We ran r2SCAN+rVV10 on a C atom (bonded to 2 H, C and S) of intact adsorbed EtSH on fluorinated monoclinic HfO2(001) surface with 7.6 bridging F atoms per nm² (surface coverage 0.95 nm⁻²) (remark: one of several forms of this termination; the surface is metastable, as it has a lower form) and found that its bond length C-H is 1.09 Å, its bond length C-C is 1.52 Å, its bond length C-S is 1.83 Å and its height above the adsorbate-free surface's top heavy atom is 2.1 Å. When *AlI2 + *NiCl2 → *AlClI2 + *NiCl on Al-terminated NiAl(100) is calculated with r2SCAN+rVV10//rev-vdW-DF2 (remark: the same calculation in rev-vdW-DF2 missed its lab check; an adsorbate has partly split), the activation barrier from the separately adsorbed reactants is 0.34 eV. We ran r2SCAN with HSE06 band edges on Nb at the Al position in YAG (yttrium aluminum garnet) (at the 16a Wyckoff position, CN = 6 (O), d_avg = 1.92 Å, growth conditions most favourable for incorporation, Δμ(Nb) = 0 eV, Δμ(Al) = -1.76 eV, zero = pure element) (remark: not checked against measurements) and found that its formation energy with Fermi level at valence band top (charge +2) is -6.86 eV, its formation energy with Fermi level at valence band top (charge +1) is -2.92 eV, its formation energy with Fermi level at valence band top (charge 0) is 1.93 eV, its formation energy with Fermi level at valence band top (charge -1) is 7.60 eV, its formation energy with Fermi level at valence band top (charge -2) is 13.78 eV and its formation energy with Fermi level in mid gap is -0.61 eV. We ran PBEsol ΔSCF on r2SCAN+rVV10 geometries on an N atom (bonded to 2 C and Ti, and to Si of the surface) of intact adsorbed Ti(NMe2)4 on fluorine-passivated Si(100)-2×1 surface with a single F on every dimer atom (surface coverage 0.85 nm⁻²) (remark: its lab check passed, but had no case like this; partly dissociated, with a bond stretched by over 18%; at best metastable, as a reacted form is lower) and found that its core-level N 1s binding energy (from the vacuum level of the adsorbate-free surface, calibrated to one measured line) is 404.98 eV. When Sb impurity at the bcc-Mo Σ13(431)[-111] STGB (Mo substitutional site, 2.3 Å off the boundary plane, 1 solute/1.01 nm²) is calculated with DFT-r2SCAN (remark: this method missed its lab check), the segregation energy from a substitutional site in bulk Mo (negative if bound) is -0.38 eV. When an H atom (neighbours Ga at 1.59 Å (which has 3 O), Zn at 1.92 Å (3 O); nearest O at 2.46 and 2.69 Å) at an O vacancy holding one H (charge +1; as H on metal; the missing O was bonded to 2 Ga and 1 Zn; nearest metals Ga at 1.9 Å, Zn at 2.0 Å, Ga at 2.5 Å, Ga at 2.5 Å and Zn at 3.5 Å) in amorphous Ga-Zn oxide (Ga:Zn = 2:1) is calculated with LAK on r2SCAN geometries (remark: such values missed their lab check, which had only other elements; a learned potential made the glass; includes a lasting rearrangement of the glass), the quadrupole coupling C_Q of ²H is 0.074 MHz and the field-gradient asymmetry η is 0.21. When the reaction of Ni(dmap)2 with CH3 in the gas phase to form Ni(CH3N(CH2)CH2CH(CH3)O)(dmap) + CH4 (dmap: 1-dimethylamino-2-propoxide) is calculated with transition-state theory with Eckart tunneling on ωB97M-V//ωB97X-D3(BJ) (remark: not checked against measurements; spin-contaminated), the log10 of the reaction probability per collision (100 °C, high-pressure limit) is -9.7, the log10 of the reaction probability per collision (200 °C, high-pressure limit) is -8.7, the log10 of the reaction probability per collision (300 °C, high-pressure limit) is -8.0 and the log10 of the reaction probability per collision (400 °C, high-pressure limit) is -7.4. We ran r2SCAN + harmonic transition-state theory on an O vacancy near the interface of HfO2/SiO2 on Si0.75Ge0.25(001) strained to Si (2.6 Å into the amorphous SiO2 from interface 1, the upper (001) face of Si0.75Ge0.25 against SiO2, total charge 0, reaction: among the atoms of Si-Si + HF, a step that breaks F-H and forms Hf-O, O-Hf, Si-H and Si-F) (remark: one path at one site in one model; a more direct path may be much lower; the reactants have a lower arrangement; only H's modes are counted; no tunnelling; not checked against measurements) and found that its kinetic isotope effect on the forward rate, hydrogen over deuterium (at 125 °C) is 3.7 and its kinetic isotope effect on the forward rate, hydrogen over deuterium (at 400 °C) is 2.3. We ran ωB97M-V/SMD//B3LYP-D4 on the aqueous cleavage of the Si-N bond of Si(CH3)2(NH2)-NHSiH3 (a cluster model of SiCN) by water (helped by NH3) (3 further explicit waters, etchant at 1 mol/L, associative path) (remark: this method missed its lab check) and found that its electronic energy of the reactant complex relative to the separated reactants is -42.2 kJ/mol, its electronic energy of the first transition state relative to the separated reactants (Si-O forms and H transfer) is 27.4 kJ/mol, its electronic energy of the intermediate relative to the separated reactants (adduct) is -57.3 kJ/mol, its electronic energy of the second transition state relative to the separated reactants (Si-N breaks and 2 H transfers) is -1.2 kJ/mol and its electronic energy of the product complex relative to the separated reactants is -64.9 kJ/mol. We ran DFT-r2SCAN on an O atom (bonded to 2 Hf at 1.92 to 2.12 Å and 1 Mg at 1.95 Å; bonded to the added Mg; 3.4 Å into the monoclinic HfO2(001) from the electrode's outer plane) at Mg on Hf's site (2.9 Å into the monoclinic HfO2(001) from the electrode's outer plane) in a stack of monoclinic HfO2(001) sandwiched between Ti3AlC(001) electrodes (remark: one small model of the interface; the stack's own moments are left out) and found that its Bader charge of O (ground state) is -1.38 e and its gain of electrons on the atom with a core hole (in the bands within about 1 eV of the Fermi level) is 0.00. We ran binary-encounter-Bethe (BEB) theory on G0W0 levels//ωB97X-D3(BJ) on gaseous SFCl (name: chlorofluorosulfur) (remark: not checked against measurements) and found that its total electron-impact ionization cross section at 10 eV is 0.0146 Å², its total electron-impact ionization cross section at 12 eV is 0.293 Å², its total electron-impact ionization cross section at 15 eV is 0.970 Å², its total electron-impact ionization cross section at 20 eV is 2.53 Å², its total electron-impact ionization cross section at 30 eV is 4.95 Å² and its total electron-impact ionization cross section at 50 eV is 7.09 Å². When the band of the Si-O stretch of OH bonded to Si (mixed with the motion of the slab's own bonds; the lower in wavenumber of 2 such; one mode per cell) at the reacting site after the step O-Hf(C5H5)(NMe2)2* → O-HfH(C5H5)(NMe2)* + MeN=CH2 (earlier: HfCp(NMe2)3 binds at O-H and loses NMe2 as HNMe2) on α-cristobalite SiO2(101) with 4.9 single silanols per nm² (1.6 nm² cell) is calculated with r2SCAN+rVV10 (remark: the product may have lower forms), the mean length of the stretching bonds is 1.628 Å, the Cartesian force constant between the bond's two atoms (along the bond) is 26.2 eV/Å² and the share of the named motion in the band is 74 %. When a CuInP2S6-type monolayer of AgGaP2S6 (structural relaxation initialized in a polar state) is calculated with HSE06 on r2SCAN+rVV10 geometries (remark: not checked against measurements; it has no polar well), the electrostatic potential step (vacuum above minus below) is 0.000 V. When the complex formed by Mg at the Si position and Ge at the Si position in β-trisilicon tetranitride (P63/m) (charge -1, spin 1/2, about Cs symmetry, nucleus: Si with 4 N at 1.72 to 1.73 Å, 1.73 Å from the atom with the most spin) is calculated with r2SCAN on HSE06 geometries (remark: the isotropic part lacks core polarization), the isotropic ²⁹Si hyperfine coupling a is 28.2 MHz and the axial ²⁹Si hyperfine coupling b (A∥ = a + 2b) is 0.36 MHz. When an O atom (bonded to 2 In and 2 Zn; 3.85 Å from the defect) at an O vacancy holding two H (charge 0; as two H on metals; the missing O was bonded to 3 In and 1 Zn; nearest metals In at 1.7 Å, Zn at 2.3 Å, In at 2.4 Å, In at 2.7 Å and In at 3.6 Å) in amorphous In-Zn mixed oxide with a molar In-to-Zn ratio of 1:3 is calculated with DFT-r2SCAN (remark: not checked against measurements; a learned potential made the glass; with the core hole its sign may differ), the initial-state O 1s binding-energy shift (relative to its element's mean in the defect-free film) is -0.04 eV and the initial-state O 1s binding-energy shift (relative to the same atom without the defect) is -0.20 eV. We ran rev-vdW-DF2//r2SCAN+rVV10 on the reaction NH3(g) → N(surface) + 3/2 H2(g) on initially bare Al(100), after adsorbing 3.1 N per nm² (1.27 nm² cell) (remark: r2SCAN+rVV10 missed its lab check; a rebuilt layer, which a real surface needn't reach) and found that its mean reaction energy (from zero up to this coverage) is -0.80 eV. When the dissociation step AlH(CH3)2(ad) → AlH(CH3)(ad) + CH3(ad) on Al/Sc-terminated Al3Sc(111) precovered with 10.3 × 10¹⁴ Sc atoms/cm² (surface cell area 1.16 nm²) is calculated with harmonic transition-state theory on RPBE//rev-vdW-DF2 (remark: an adsorbed state may be short-lived; the program warned about an electronic state; further bonds break past the saddle), the log10 of the backward rate constant in s⁻¹ (300 °C, per site at unit coverages) is 10.2. We ran one-shot HSE06 on r2SCAN+rVV10 orbitals and geometries on an unsupported (100) slab of rutile TiO2 (space group P42/mnm) containing 6 cation layers (2×2 periodicity, each surface with 1 × (3 O swapped for 2 N) per 54 Å² cell) (remark: this method missed its lab check; the k-mesh can miss a band edge) and found that its ionisation energy (from the bulk band edge, face with the higher vacuum level) is 8.08 eV and its ionisation energy (from the bulk band edge, face with the lower vacuum level) is 8.03 eV. When the reaction Sn* + 4 F* + 3 Hdmae(g) → Sn vacancy + SnF(dmae)3(g) + 3 HF(g) (dmae = 2-dimethylaminoethoxide) at a top Sn atom (originally bonded to 5 O and 1 F) on fluorinated rutile SnO2(110) slab with 9.3 surface F per nm² (1.29 nm² surface cell) is calculated with rev-vdW-DF2//r2SCAN+rVV10 (remark: r2SCAN+rVV10 missed its lab check on which materials etch; sensitive to the slab's thickness), the overall reaction energy per atom removed is 4.04 eV. We ran r2SCAN+rVV10 on one O2 molecule on defect-free suspended single-layer InSe (dissociatively chemisorbed) (remark: bonds of the sheet break open; one such state, which may not be the lowest) and found that its distance of its centre of mass from the sheet's mid-plane is 0.00 Å, its Bader charge of the molecule's atoms together is -2.48 e, its shortest distance from the molecule's O to the sheet's In is 2.04 Å, its O-O distance between the molecule's formerly bonded atoms is 3.555 Å, its largest displacement of an atom of the sheet is 0.51 Å and its net spin moment is 0.00 μB. We ran harmonic transition-state theory on rev-vdW-DF2 on the reaction Ru(C2H5)Cp(CO)2* + O* → Ru(cyclo[CCHCHCHCH])(C2H5)(CO)2* + OH* on Ru(0001) precovered with 5.0 O per nm² (surface cell area 1.59 nm²) (remark: this method missed its lab check on clean surfaces' barriers; may be too fast, as any rise to the separated fragments isn't counted) and found that its log10 of the forward rate constant in s⁻¹ (200 °C, per site at unit coverages) is 3.9, its log10 of the forward rate constant in s⁻¹ (300 °C, per site at unit coverages) is 5.4 and its log10 of the forward rate constant in s⁻¹ (400 °C, per site at unit coverages) is 6.5. When N/F anion-codoped Pca21 ZrO2, N on 1.56% and F on 1.56% of the anion sublattice (zero stress, Zr32O62NF supercell, homogeneous switching via Pbcm with O atoms crossing the cation planes) is calculated with DFT-PBEsol (remark: not checked against measurements), the switching barrier is 134.0 meV per formula unit, the energy of the reversed state relative to the start, with the dopants left in place is 2.9 meV per formula unit and the spontaneous polarization (half the charge switched along c) is 65.6 μC/cm². We ran DFT-r2SCAN on an O atom (bonded to 2 Hf at 2.13 to 2.22 Å and 2 Zr at 2.17 to 2.20 Å; 2.3 Å from the defect's centre; 4.2 Å into the orthorhombic Hf0.5Zr0.5O2 from the electrode's outer plane that the polarization points towards) at an O vacancy (3.9 Å into the orthorhombic Hf0.5Zr0.5O2 from the electrode's outer plane that the polarization points towards) in a stack of orthorhombic-phase Hf0.5Zr0.5O2 with TiN(111) top and bottom electrodes and 5.6 O atoms added per nm² (remark: one small model of the interface; the oxide has a head-to-head domain wall) and found that its Bader charge of O (ground state) is -1.41 e. When vacancy-assisted Ag migration in cubic wolfram (Pm-3n) (occupying the W lattice site, associated with a missing W atom) is calculated with PBEsol on r2SCAN geometries (remark: not checked against measurements), the migration barrier (in all three dimensions) is 3.10 eV, the top of the highest hop in which the guest moves (above the lowest guest-vacancy pair) is 1.87 eV and the solute-vacancy binding energy (positive if they attract) is 0.37 eV. We ran RPBE//rev-vdW-DF2 on the reaction Cu(P(CH3)3)(acac)* → Cu(P(CH3)3)* + acac* on Al/Cu-terminated η2-CuAl(001) (axes b < c < a) (acac: acetylacetonate) and found that its activation barrier from the adsorbed reactant is 0.07 eV and its energy of the transition state relative to the gas-phase reactant is -1.26 eV. We ran DFT-HSE06 on an interstitial Ni atom in α-aluminium oxide (R-3c) (charge +2, spin 1, about S6 symmetry, nucleus: Ni with 6 O at 1.97 Å and 2 Al at 2.24 Å, part of the defect and with the most spin) (remark: not checked against measurements) and found that its quadrupole coupling eQVzz/h of ⁶¹Ni is -0.46 MHz. When the reactant complex (RC) of the oxidative addition CoCl2(g) + CH3OH(g) → CoH(CH3O)Cl2(g) (S = 3/2) is calculated with ωB97M-V//ωB97X-D3(BJ) (remark: not checked against measurements), the enthalpy at 298 K relative to the separated reactants is -89.2 kJ/mol. When the gas-phase ligand exchange Ni(CH2CHCH2)Cp + SiH2I2 → NiCpI + SiH2ICH2CHCH2 is calculated with PW6B95-D3(BJ)//ωB97X-D3(BJ) (remark: not checked against measurements; part of the path wasn't followed, so the barrier may be higher), the transition-state enthalpy at 298 K (relative to the separated reactants, singlet path, step 2 of 2) is 60.3 kJ/mol. When the reaction Zn* + F* + Hacac(g) → Zn(acac)* + HF(g) at a top Zn atom (originally bonded to 5 F) on ZnF2(101) (1.32 nm² cell) is calculated with RPBE//r2SCAN+rVV10 (remark: not checked against measurements), the reaction energy of the ligand's uptake is 0.29 eV. We ran r2SCAN with HSE06 band edges on Fe on Dy's site in Dy2O3 (Ia-3) (on the 8a site with 6 O neighbours at a mean 2.28 Å) (remark: this method missed its lab check on levels) and found that its zero phonon line (hole capture at charge -1) is 3.61 eV, its relaxation energy (hole capture at charge -1) is 1.14 eV, its mean phonon energy (hole capture at charge -1) is 50 meV, its lower bound on the Huang Rhys factor (hole capture at charge -1) is 22.7, its classical barrier to nonradiative capture (hole capture at charge -1) is 1.33 eV and its emission width at 300 K (hole capture at charge -1) is 0.65 eV. When bulk ZnO (P63mc) in which rhenium occupies 2.78% of the zinc positions (impurity density 1.2×10²¹ cm⁻³) (dopants neutral and periodically arranged, cell fixed at undoped r2SCAN, Wyckoff site symmetry 1, no SOC) is calculated with TASK on r2SCAN geometries (remark: not checked against measurements; another form is close in energy, and other methods may prefer it; the conduction band edge is ill-defined), the shift on doping of the lowest level into which the conduction band edge splits (minority spin) is -0.821 eV, the spectral weight of the lowest level into which the conduction band edge splits (minority spin) is 37 %, the shift on doping of the second-lowest level into which the conduction band edge splits (minority spin) is 0.460 eV and the spectral weight of the second-lowest level into which the conduction band edge splits (minority spin) is 57 %. When bulk GaN (P63mc) in which calcium occupies 6.25% of the gallium positions (impurity density 2.7×10²¹ cm⁻³) (periodically repeated neutral dopants, lattice constants fixed at the undoped r2SCAN values, no SOC) is calculated with DFT-r2SCAN (remark: not checked against measurements; a negative gap means that bands overlap), the theoretical gap between the doped cell's filled and empty bands (at the sampled k-points) is -0.011 eV.